Simulation summary

We ran SevenNet-l3i5 (machine-learned potential) on Pb4Sb2O in I4/mmm, No. 139 and found that its lowest zone-centre optic mode frequency (negative when imaginary) is -130.6 cm^-1.
When CoTa2 in Fm-3m (on the lattice of CoCu2) is calculated with SevenNet-0 (machine-learned potential), the lowest zone-centre optic mode frequency (negative when imaginary) is 142.6 cm^-1.
We ran PET-MAD-S 1.6 (machine-learned potential) on Sn2HfSiO8 in R3m, No. 160 and found that its lowest zone-centre optic mode frequency (negative when imaginary) is -155.3 cm^-1.
We ran PET-OMat-S (machine-learned potential) on In2GaSbAs2 in Cm and found that its lowest zone-centre optic mode frequency (negative when imaginary) is 46.25 cm^-1.
We ran DFT (PBE) on La4MnOS6 in P63mc, No. 186 (remark: not the ground state) and found that its lowest zone-centre optic mode frequency (negative when imaginary) is 27.51 cm^-1.
We ran PET-OMAD-S+D3(BJ) (machine-learned potential) on ε-InSe in P-6m2 (+3% biaxial strain in the (0001) plane) and found that its lowest zone-centre optic mode frequency (negative when imaginary) is 24.43 cm^-1.
When PbSi5C3Ge3 in Cm, No. 8 is calculated with SevenNet-0 (machine-learned potential), the lowest zone-centre optic mode frequency (negative when imaginary) is 41.16 cm^-1.
When IrCo3Si4 in R3 (-3% biaxial strain in the (0001) plane) is calculated with GFN1-xTB (tight binding), the lowest zone-centre optic mode frequency (negative when imaginary) is 119.1 cm^-1.
When ZrTa2TiSi4 in Pmmm, No. 47 is calculated with PET-OMat-S (machine-learned potential), the lowest zone-centre optic mode frequency (negative when imaginary) is -56.86 cm^-1.
We ran MACE-MPA-0 (machine-learned potential) on Rh4Ti3Al in Im-3m, No. 229 and found that its lowest zone-centre optic mode frequency (negative when imaginary) is 53.08 cm^-1.
We ran PET-OMat-S (machine-learned potential) on Au2CoSn in P-6m2, No. 187 (remark: not the ground state; doubtful: it relaxed to a cell whose proportions differ from the given one's by over 8%) and found that its lowest zone-centre optic mode frequency (negative when imaginary) is 63.86 cm^-1.
When Ge3Hf3N8 in Pm is calculated with PET-OMat-S (machine-learned potential), the lowest zone-centre optic mode frequency (negative when imaginary) is -98.11 cm^-1.